Calculations on Al(hfac)I2 adsorbed on Al/Cu-terminated η2-CuAl(001) (axes b < c < a) (hfac: hexafluoroacetylacetonate) with detailed balance with unit sticking on r2SCAN+rVV10//rev-vdW-DF2 (remark: the same calculation in rev-vdW-DF2 missed its lab check on binding energies) yield a log10(k_des/s⁻¹) at 200 °C of -14.3, a log10(k_des/s⁻¹) at 300 °C of -8.5 and a log10(k_des/s⁻¹) at 400 °C of -4.4.
With detailed balance with unit sticking on r2SCAN+rVV10//rev-vdW-DF2, we obtain for CH3CH(CH3)CH3 on the Al/Cu-terminated (101) facet of the θ phase of CuAl2 (remark: the same calculation in rev-vdW-DF2 missed its lab check on binding energies) a log10(k_des/s⁻¹) at 200 °C of 11.9, a log10(k_des/s⁻¹) at 300 °C of 12.4 and a log10(k_des/s⁻¹) at 400 °C of 12.7.
With detailed balance with unit sticking on RPBE//rev-vdW-DF2, we obtain for AlH2Br adsorbed on Al-terminated D023-ZrAl3(110) (remark: the same calculation in rev-vdW-DF2 missed its lab check on binding energies) a log10(k_des/s⁻¹) at 200 °C of -0.4, a log10(k_des/s⁻¹) at 300 °C of 2.7 and a log10(k_des/s⁻¹) at 400 °C of 4.8.
With detailed balance with unit sticking on rev-vdW-DF2, we obtain for cyclo-CH2CH2CH2CH2CH2CH2CH2CH2_ads at the Rh(100) surface (remark: this method missed its lab check on binding energies) a log10(k_des/s⁻¹) at 200 °C of 7.1, a log10(k_des/s⁻¹) at 300 °C of 8.7 and a log10(k_des/s⁻¹) at 400 °C of 9.8.